Simulation summary

| Formula | Space group | System | Theory | Remark | Result | measured |
|---|---|---|---|---|---|---|
| Ag₃LaSi₂ | P6/mmm | on the lattice of LaRu3Si2 | PBE | - | theoretical energy band gap 0.00 eV | - |
| CoGa₅Tb | P4/mmm | +3.6% biaxial strain in the (100) plane | PBE | - | unit-cell edge length c 7.045 Å; mass per unit volume 7.306 g/cm^3; mean nearest-neighbour distance 2.653 Å; minimum distance from Co to its nearest neighbors 2.468 Å; maximum distance from Co to its first-shell neighbors 2.560 Å; perpendicular strain ε⊥ along the (100) normal -1.678 % | unstrained CoGa5Tb (HoCoGa5 type, P4/mmm): a = 4.217, c = 6.809 Å |
| Cd₅PbSe₆ | P3m1 | +2.4% biaxial strain in the (0001) plane, other dimensions held | PBE | doubtful | ΔE vs. the undeformed cell 8.909 meV per atom | - |
| HfNiGeSi | Pm | - | PBEsol | - | theoretical energy band gap 0.00 eV | - |
| Ga₂Th | I4₁/amd | +1.6% biaxial strain in the (001) plane, other dimensions held | r2SCAN | - | mean nearest-neighbour distance 2.716 Å; minimum distance from Th to its nearest neighbors 3.256 Å; maximum distance from Th to its first-shell neighbors 3.301 Å | - |
| CeZn₅ | P6/mmm | +2.4% biaxial strain in the (11-20) plane | PBEsol | doubtful | density of states N(E) averaged over approximately EF ± 0.2 eV 1.284 states/eV per atom; spin polarisation in the vicinity of the Fermi level 57.95 % | - |
| β-O₇V₂Zn₂ | C2/m | +1% biaxial strain in the (010) plane | PBE+U | - | effective mass of electrons 1.36 m₀ | - |
| ZnPbPAs | P3m1 | - | PBEsol | - | theoretical energy band gap 0.00 eV | - |